Simulation summary

LAK on r2SCAN geometries gives a Zn atom (bonded to 4 O at 1.92 to 2.03 Å) in a-InZnO (In:Zn = 1:2) (sample 2, generated by quenching, no defect introduced) (remark: such values missed their lab check; a learned potential made the glass; the sign means little, as η is near 1) a ⁶⁷Zn C_Q of 13.0 MHz.
HSE06 on r2SCAN geometries predicts that a Zn atom (with a share of the trapped electrons; neighbours O at 1.92 and 2.03 Å; H at 2.01 Å; nearest metal Zn at 2.44 Å; 2.01 Å from the defect) at an O vacancy holding one H (charge -1; as H on metal; the missing O was bonded to 4 Zn; nearest metals Zn at 1.8 Å, Zn at 1.9 Å, Zn at 2.1 Å, Zn at 2.7 Å and Zn at 3.1 Å) in a-InZnO (In:Zn = 1:5) (remark: such values missed their lab check; a learned potential made the glass; it may ionize in a larger cell; metals trap two of the electrons, and in HSE06 such forms are almost never as stable as charge +1) has a ⁶⁷Zn C_Q of 27.6 MHz and a η (EFG) of 0.74.
DFT-r2SCAN gives a Zn atom (bonded to 4 O; 3.27 Å from the defect) at interstitial H (charge -1; as H on metal; nearest metals Zn at 1.6 Å, Zn at 1.7 Å, In at 2.7 Å, Zn at 2.7 Å and In at 2.8 Å) in amorphous In-Zn oxide (In:Zn = 1:3) (remark: such values missed their lab check; a learned potential made the glass; usually not the lowest form at this charge) a ⁶⁷Zn C_Q of 35.0 MHz and a η (EFG) of 0.62.
HSE06 on r2SCAN geometries gives a Zn atom (bonded to 3 O; to 4 O without the defect; 2.28 Å from the defect) at an O vacancy (charge 0; the missing O was bonded to 2 Ga and 2 Zn; nearest metals Ga at 1.4 Å, Zn at 1.6 Å, Zn at 2.3 Å, Ga at 2.4 Å and Zn at 3.5 Å) in InGaZnO4 with an amorphous structure (remark: such values missed their lab check; a learned potential made the glass) a ⁶⁷Zn C_Q of 50.2 MHz.